Calculated properties

At the DFT-PBEsol level, ordered AlP0.4Sb0.6 (No. 119) shows a transverse speed of sound in a polycrystal of 3.034 km/s and an elastic Debye temperature of 342.3 K.
At the SevenNet-l3i5 (machine-learned potential) level, Pd4Au7 (No. 2) (remark: without LO-TO splitting) shows a highest zone-center phonon of 139 cm-1.